First-principles data

- LaFBr2 (P63/mmc), on the lattice of LaFI2: CAM-B3LYP theoretical electronic band gap 8.39 eV
- Co2TaMg (P4/mmm), under biaxial strain of +0.8% in the (001) plane: r²SCAN density of states within about 0.2 eV of the Fermi energy 0.484 states/eV per atom, average Fermi velocity 3.861 10⁵ m/s, spin polarization ratio near the Fermi energy 33.70 %, maximum local spin moment 1.029 Bohr magnetons, ΔE vs. the undeformed cell 1.822 meV per atom, average of the two in-plane principal stresses (tension taken as positive) 2.518 GPa
- ZrHf3O8 (P1): vdW-DF (remark: doubtful: it includes the strain energy of another functional's geometry) E_mix (ref. HfO2 and ZrO2, both P21/c) 0.602 meV per atom
- Zn2Y2Cu2As3P (Cm): HISS theoretical electronic band gap 0.72 eV